DFT results

| Crystal | Space group | Case | Method | Remark | Result |
|---|---|---|---|---|---|
| MoSi₂ | P6₂22, hexagonal | C40 crystal, shear plane (0001), shear direction [1̄21̄0], cell otherwise free to relax | r2SCAN | treated as a metal, though r2SCAN gives it a small gap | relative volume change at 19.8% shear strain 1.5 %; relative volume change at 20.6% shear strain 1.6 %; relative volume change at 21% shear strain 1.6 %; relative volume change at 21.4% shear strain 1.7 %; relative volume change at 21.9% shear strain 1.8 %; relative volume change at 22.8% shear strain 2.1 % |
| OZn | P6₃mc, hexagonal | wurtzite, uniaxial tension along [21̄1̄3], all other stress components relaxed | r2SCAN | - | volume change at 15% tensile strain 2.0 %; volume change at 17.5% tensile strain 1.9 %; volume change at 19% tensile strain 1.1 %; volume change at 19.6% tensile strain 0.8 %; volume change at 20% tensile strain 0.5 %; volume change at 20.3% tensile strain 0.3 % |
| CSi | F4̄3m, cubic | relaxed [100] tensile loading at a fixed hydrostatic pressure of 4 GPa, with the pressurized crystal as the stress and strain reference | r2SCAN | - | volume change at 30% tensile strain 24.5 %; volume change at 32.5% tensile strain 27.6 %; volume change at 35% tensile strain 29.7 %; volume change at 37.5% tensile strain 31.8 %; volume change at 40% tensile strain 32.9 % |
| Ru | Fm3̄m, cubic | under uniaxial strain perpendicular to (111), in-plane lattice parameters fixed | r2SCAN | run without spin, though a magnetic state lies lower at the highest stress | volume change at 1.2% tensile strain 1.2 %; volume change at 3% tensile strain 3.0 % |
| IrO₂ | P4₂/mnm, tetragonal | rutile-type, (010)[001] shear, all other stress components relaxed | r2SCAN | run without spin, though a magnetic state lies lower at the highest stress | relative volume change at 21% shear strain -0.1 %; relative volume change at 24.5% shear strain 0.0 %; relative volume change at 28% shear strain -0.1 %; relative volume change at 31.5% shear strain -0.2 %; relative volume change at 35% shear strain -0.6 %; relative volume change at 38.5% shear strain -1.0 % |
| NTi | Fm3̄m, cubic | under uniaxial strain perpendicular to (111), in-plane lattice parameters fixed | r2SCAN | past the first instability in r2SCAN | volume change at 12% tensile strain 12.0 % |
| Mo | Im3̄m, cubic | ordered S-for-Mo substitution (1 per 16 Mo sites), Mo₁₅S (P4mm), uncharged cell, stretched in the [100] direction with all other strains free to relax | r2SCAN | the cell distorts with no load, and only one orientation of that was followed | volume change at 1% tensile strain 0.5 %; volume change at 2.5% tensile strain 1.3 %; volume change at 5% tensile strain 2.6 %; volume change at 7.5% tensile strain 3.8 %; volume change at 10% tensile strain 4.9 %; volume change at 12.5% tensile strain 6.1 % |
| TiB2 | P6/mmm | AlB2-type structure, in tension along [2-1-10], other stresses relaxed | r2SCAN | past the first instability in r2SCAN | volume change at 20% tensile strain 15.7 %; volume change at 22.5% tensile strain 17.6 %; volume change at 25% tensile strain 19.6 %; volume change at 27.5% tensile strain 21.6 %; volume change at 30% tensile strain 23.4 %; volume change at 32.5% tensile strain 25.4 % |
| AlNi | Pm3̄m, cubic | [210] tensile deformation with full transverse and shear relaxation | r2SCAN | - | volume change at 1% tensile strain 0.3 %; volume change at 2.5% tensile strain 0.8 %; volume change at 5% tensile strain 1.5 %; volume change at 7.5% tensile strain 2.1 %; volume change at 10% tensile strain 2.7 %; volume change at 12.5% tensile strain 3.2 % |